Simulation summary

Within r2SCAN molecular dynamics, a recoiling Ga atom in gallium(III) phosphide [F4̄3m] (bonded to 4 P, 144-atom cell at 0 K, kicked about 3° off [100], 53° from pointing at a bonded neighbour, on a line that passes 1.8 Å from the P atom 4.2 Å ahead, one trajectory after a recoil of 18.8 eV) is found to have a recoil atom displacement after 654.04 fs of 4.92 angstrom.